Simulation summary

Compound, Case, Method, Remark, Result
CCHCHCHC* → CCHCHCC* + H* on Al/Ir-terminated IrAl(110), -, RPBE//rev-vdW-DF2, -, energy barrier for the surface reaction from the adsorbed initial state 2.13 eV
adlayer of CO on the Si-terminated (110) surface of Mo₃Si, 1.35 nm² cell, rev-vdW-DF2, lies above a mixture of thinner and denser layers in rev-vdW-DF2, work function at an adsorbate density of 6.7 nm⁻² 5.69 eV; average Bader charge per adsorbate at a coverage of 6.7 nm⁻² -0.32 e; work function at an adsorbate density of 7.4 nm⁻² 5.66 eV; average Bader charge per adsorbate at a coverage of 7.4 nm⁻² -0.34 e; work function at an adsorbate density of 8.9 nm⁻² 5.72 eV; average Bader charge per adsorbate at a coverage of 8.9 nm⁻² -0.43 e